Formula, Case, Functional, Remark, Result
S-for-Ir substitution at the coincidence-site-lattice interface of IrAl(110) with O-terminated α-quartz SiO₂(0001), "substituting on the most open Ir site, one solute atom per 1.27 nm², matched at 10:6 surface cells, rotated by 0°, SiO2 strained by 1.4% and -0.6%", DFT (r2SCAN), "not checked against measurements; an idealized interface, with no sites tried inside the SiO2; the partner has distorted; the host has moments that may be an artifact; the solute relaxes over 1 Å off that site", "bulk-to-segregation-site energy difference for the solute, substitutional in bulk IrAl as reference (negative = exothermic segregation) -4.76 eV"
Sn_Ir at the Σ5 (310)[001] STGB of CsCl-type IrAl, one solute atom per 0.85 nm², RPBE, not checked against measurements, solute segregation energy to the energetically preferred site from a substitutional site in bulk IrAl (negative if bound) -2.62 eV